Within r²SCAN+rVV10, SrIn2P2 (strontium indium phosphide) (P63/mmc) is found to have a total magnetic moment per atom of 0.00 Bohr magnetons per atom.